According to HSE06 hybrid DFT, monoclinic Si3Se4 (space group C2/m, #12) (lattice fixed to that of Ge3Se4) has a N(E) within ~0.2 eV of E_F of 0.244 states/eV per atom.